First-principles data

Within r2SCAN meta-GGA, the Cu_{Ge} defect in cubic indium germanate (1 in every 8 substituted) is found to have a total magnetization of the cell of 1 μ_B and a maximum spin magnetic moment on a single atom of 0.483 μ_B.

The Cu_{Zn} defect in Rb3ZnH5 (I4/mcm) (1 in every 4 substituted) was studied in r2SCAN meta-GGA, where its total magnetization of the cell equals 1 μ_B and its maximum spin magnetic moment on a single atom equals 0.370 μ_B.

Within AM05, Cu substituting for In in corundum-type In2O3 (R-3c) (1 in 12) is found to have a total magnetization of the cell of 2 μ_B and a maximum spin magnetic moment on a single atom of 0.825 μ_B.

As substituting for S (next to 4 Bi) in SrBi2S4 (Cmcm) (1 in 16) was studied in DD-RSH-CAM, where its total magnetization of the cell equals 1 μ_B.

Re substituting for In in InN (F-43m) (1 in 16) was studied in AM05 (remark: doubtful: the moment doesn't fit the electron count, so bands are partly filled on this k-mesh), where its total magnetization of the cell equals 0.975 μ_B and its maximum spin magnetic moment on a single atom equals 0.725 μ_B.

Within r2SCAN meta-GGA, the N_{O} defect (4-fold site) in KLaTi2O6 (C2/m) (1 in every 18 substituted) is found to have a total magnetization of the cell of 1 μ_B and a maximum spin magnetic moment on a single atom of 0.699 μ_B.

Within r2SCAN meta-GGA, the Au_{Si} defect in γ-magnesium orthosilicate (1 in every 8 substituted) is found to have a total magnetization of the cell of 3 μ_B and a maximum spin magnetic moment on a single atom of 1.005 μ_B.

Within GGA-PBEsol, the V_{Na}^0 defect (site 2 of 2) in Na2LiScCl6 (R3) (40 atoms/cell) (remark: doubtful: the moment doesn't fit the electron count, so bands are partly filled on this k-mesh) is found to have a total magnetization of the cell of 0.811 μ_B and a maximum spin magnetic moment on a single atom of 0.066 μ_B.

Mg substituting for In (site 2 of 2) in NaScIn2Cl6 (R3) (1 in 8) was studied in GGA-PBEsol, where its total magnetization of the cell equals 0.999 μ_B and its maximum spin magnetic moment on a single atom equals 0.182 μ_B.

Within HISS, the Sb_{S} defect (site 1 of 4) in Hg3Zn3S4Se2 (Pmm2) (1 in every 8 substituted) (remark: doubtful) is found to have a total magnetization of the cell of 1 μ_B.

Within r2SCAN meta-GGA, the V_{K}^0 defect (site 1 of 2) in KTcCl3 (Cc) (40 atoms/cell) is found to have a total magnetization of the cell of 1 μ_B and a maximum spin magnetic moment on a single atom of 0.517 μ_B.

A neutral Ga vacancy (site 2 of 3) in In3Ga3P2As4 (P3m1) (48-atom cell) was studied in GGA-PBEsol (remark: doubtful: the moment doesn't fit the electron count, so bands are partly filled on this k-mesh), where its total magnetization of the cell equals 0.544 μ_B and its maximum spin magnetic moment on a single atom equals 0.051 μ_B.

The P_{O} defect (site 1 of 5) in beta-magnesium molybdate (C2/m) (1 in every 32 substituted) was studied in r2SCAN meta-GGA, where its total magnetization of the cell equals 1 μ_B and its maximum spin magnetic moment on a single atom equals 0.403 μ_B.

The V_{Cl}^0 defect in Rb2PdF2Cl2 (Pmm2) (28 atoms/cell) was studied in GGA-PBEsol, where its total magnetization of the cell equals 1 μ_B and its maximum spin magnetic moment on a single atom equals 0.573 μ_B.

Within SCAN+rVV10, the Fe_{S} defect (site 1 of 3) in ZrS3 (zirconium trisulfide) (P2_1/m) (doped with 4.17% iron) is found to have a total magnetization of the cell of 2 μ_B and a maximum spin magnetic moment on a single atom of 2.538 μ_B.

Within PBEsol+D3(BJ), the C_{O} defect in rhombohedral cadmium metastannate (1 in every 24 substituted) is found to have a total magnetization of the cell of 1.999 μ_B and a maximum spin magnetic moment on a single atom of 0.665 μ_B.

Within GGA-PBEsol, the Ge_{Sb} defect in K2Li4AsSb (Pmm2) (1 in every 4 substituted) (remark: doubtful: the moment doesn't fit the electron count, so bands are partly filled on this k-mesh) is found to have a total magnetization of the cell of 0.778 μ_B and a maximum spin magnetic moment on a single atom of 0.203 μ_B.

The V_{Na}^0 defect (site 2 of 2) in Na2ZnO2 (P2_1/c) (40 atoms/cell) was studied in DFT-LDA (remark: doubtful: the moment doesn't fit the electron count, so bands are partly filled on this k-mesh), where its total magnetization of the cell equals 0.645 μ_B and its maximum spin magnetic moment on a single atom equals 0.070 μ_B.

V substituting for In (4-fold site) in Pt3In7 (Im-3m) (1 in 28) was studied in r2SCAN meta-GGA (remark: doubtful), where its total magnetization of the cell equals 3.198 μ_B.

Within r2SCAN meta-GGA, W substituting for Ag in AgBC4N4 (P-43m) (1 in 4) is found to have a total magnetization of the cell of 1 μ_B and a maximum spin magnetic moment on a single atom of 0.144 μ_B.

The Zr_{Y} defect (next to 1 Cl) in Y2I2Cl (C2/m) (1 in every 12 substituted) was studied in rVV10, where its total magnetization of the cell equals 1 μ_B and its maximum spin magnetic moment on a single atom equals 0.428 μ_B.

Within r2SCAN meta-GGA, Ag substituting for Hg (next to 4 S) in HgZn3S3Se (P3m1) (12.5% Ag) (remark: doubtful: the moment doesn't fit the electron count, so bands are partly filled on this k-mesh) is found to have a total magnetization of the cell of 0.556 μ_B and a maximum spin magnetic moment on a single atom of 0.087 μ_B.

The Cd_{In} defect (site 3 of 3) in In3Ga3AlP7 (R3m) (1 in every 9 substituted) was studied in TASK (remark: doubtful: the moment doesn't fit the electron count, so bands are partly filled on this k-mesh), where its total magnetization of the cell equals 0.554 μ_B and its maximum spin magnetic moment on a single atom equals 0.052 μ_B.

Within DD-r²SCANH, a neutral P-on-Ga antisite (site 1 of 4) in GaAlP2 (C2) (32-atom cell) (remark: doubtful) is found to have a total magnetization of the cell of 0.000 μ_B.

The Br_{O} defect in O1-nickel dioxide (doped with 5.56% bromine) was studied in r²SCAN+D3(BJ), where its total magnetization of the cell equals 1 μ_B and its maximum spin magnetic moment on a single atom equals 0.290 μ_B.

The V_{F}^0 defect (2-fold site) in K2ZnF4 (potassium tetrafluorozincate) (I4/mmm) (35 atoms/cell) was studied in GGA-PBEsol, where its total magnetization of the cell equals 1 μ_B and its maximum spin magnetic moment on a single atom equals 0.111 μ_B.

The Cd_{Cu} defect in CuF3 (copper(III) fluoride) (P6_322) (1 in every 6 substituted) was studied in TM (remark: doubtful: a missing or small moment may come from starting with too little spin, or none), where its total magnetization of the cell equals 0.469 μ_B and its maximum spin magnetic moment on a single atom equals 0.115 μ_B.

Within DFT-LDA, the Bi_{S} defect in GeS2 (germanium disulfide) (P4_2/nmc) (1 in every 16 substituted) (remark: doubtful) is found to have a total magnetization of the cell of 0.334 μ_B and a maximum spin magnetic moment on a single atom of 0.088 μ_B.

The V_{H}^0 defect in NaMgIrH6 (F-43m) (36 atoms/cell) was studied in GGA-PBEsol, where its total magnetization of the cell equals 1 μ_B and its maximum spin magnetic moment on a single atom equals 0.320 μ_B.

Within rVV10, the Al_{V} defect (4-fold site) in beta-vanadium pentoxide (1 in every 8 substituted) is found to have a total magnetization of the cell of 2 μ_B and a maximum spin magnetic moment on a single atom of 0.529 μ_B.

Vanadium on the copper site in stannite-type copper cadmium tin selenide (1 in every 8 substituted) was studied in GGA-PBEsol (remark: doubtful: the moment doesn't fit the electron count, so bands are partly filled on this k-mesh), where its total magnetization of the cell equals 2.599 μ_B and its maximum spin magnetic moment on a single atom equals 2.007 μ_B.

The H_{i}^0 defect in NdPd3S4 (Pm-3n) (32 atoms/cell) was studied in HSE06 hybrid DFT, where its total magnetization of the cell equals 11.07 μ_B and its maximum spin magnetic moment on a single atom equals 2.998 μ_B.